Calculated properties

Within TASK on r²SCAN geometries, zinc-blende SiC (3C, F-43m) containing 7.6×10²⁰ Sb atoms/cm³ in place of 1.56% of the Si atoms (periodic neutral impurities, r2SCAN lattice of the undoped host, spin-orbit coupling neglected) (remark: the same calculation in HSE06 missed its lab check) is found to have a calculated bandgap shift upon doping, measured between the host-like band edges of -0.030 eV.
2H-MoSe2 (P63/mmc) with As on 1.56% of the Se sites (5.0×10²⁰ cm⁻³) (bulk layered crystal, periodic array of neutral dopants, at the undoped r2SCAN+rVV10 lattice, no spin-orbit coupling) was studied in TASK on r²SCAN+rVV10 geometries (remark: the same calculation in HSE06 missed its lab check), where its calculated bandgap shift upon doping, measured between the host-like band edges equals -0.046 eV.
Within r2SCAN, heavily doped Ge (Fd-3m) with Sb substituting for 1.56% of the host atoms (6.8×10²⁰ cm⁻³) (periodically repeated neutral dopants, lattice constants fixed at the undoped r2SCAN values, no SOC, L-point conduction band edge) (remark: the same calculation in HSE06 missed its lab check; the band edge that is followed isn't the host's outermost in this method) is found to have a calculated bandgap shift upon doping, measured between the host-like band edges of 0.000 eV.
GaAs (F-43m) with Ge on 1.56% of the As sites (3.4×10²⁰ cm⁻³) (periodic array of neutral dopants, at the undoped r2SCAN lattice, no spin-orbit coupling) was studied in LAK on r²SCAN geometries (remark: the same calculation in HSE06 missed its lab check), where its calculated bandgap shift upon doping, measured between the host-like band edges equals -0.054 eV.
Within TASK on r²SCAN geometries, 3C-SiC (F-43m) with B on 3.7% of the Si sites (1.8×10²¹ cm⁻³) (periodic array of neutral dopants, at the undoped r2SCAN lattice, no spin-orbit coupling) (remark: the same calculation in HSE06 missed its lab check) is found to have a calculated bandgap shift upon doping, measured between the host-like band edges of -0.038 eV.
Within HSE06 on r²SCAN geometries, ZnO (space group P63mc) doped with 2.6×10²¹ cm⁻³ Ga (6.25% of the Zn sublattice) (periodic neutral impurities, r2SCAN lattice of the undoped host, spin-orbit coupling neglected) (remark: this method missed its lab check) is found to have a calculated bandgap shift upon doping, measured between the host-like band edges of -0.404 eV.
Ge-doped GaN (P63mc, 1.39% of N sites substituted, 6.1×10²⁰ cm⁻³) (periodic neutral impurities, r2SCAN lattice of the undoped host, spin-orbit coupling neglected) was studied in r2SCAN (remark: not checked against measurements), where its calculated bandgap shift upon doping, measured between the host-like band edges equals 0.115 eV.
germanium-doped SnO2 (space group P42/mnm) with 6.25% of the tin substituted (1.7×10²¹ dopant atoms/cm³) (periodic neutral impurities, r2SCAN lattice of the undoped host, spin-orbit coupling neglected) was studied in TASK on r²SCAN geometries (remark: the same calculation in HSE06 missed its lab check), where its calculated bandgap shift upon doping, measured between the host-like band edges equals -0.214 eV.
Within TASK on r²SCAN geometries, SiGe (F-43m) with 6.25% of the Ge atoms replaced by Sn (1.5×10²¹ cm⁻³) (periodically doped ordered alloy, neutral impurities, r2SCAN cell parameters from before doping, excluding SOC) (remark: the same calculation in HSE06 missed its lab check) is found to have a calculated bandgap shift upon doping, measured between the host-like band edges of -0.049 eV.
Within TASK on r²SCAN geometries, InAs (F-43m) with 6.25% of the As atoms replaced by Ge (1.1×10²¹ cm⁻³) (periodically repeated neutral impurity, at the pure host's r2SCAN+rVV10 lattice constants, SOC not included) (remark: the same calculation in HSE06 missed its lab check) is found to have a calculated bandgap shift upon doping, measured between the host-like band edges of -0.051 eV.
Within r2SCAN, Ta-doped β-Ga2O3 (C2/m, 8.33% of Ga sites substituted, 3.2×10²¹ cm⁻³) (dopants: neutral and periodic, site neighbors: 6 O, lattice: undoped r2SCAN, SOC: off) (remark: the same calculation in HSE06 missed its lab check; dopant states pin the Fermi level, so the carrier count is an estimate) is found to have a calculated bandgap shift upon doping, measured between the host-like band edges of 0.204 eV.
InAs (F-43m) with Sn on 3.7% of the In sites (6.6×10²⁰ cm⁻³) (periodic array of neutral dopants, at the undoped r2SCAN+rVV10 lattice, no spin-orbit coupling) was studied in TASK on r²SCAN geometries (remark: the same calculation in HSE06 missed its lab check), where its calculated bandgap shift upon doping, measured between the host-like band edges equals -0.111 eV.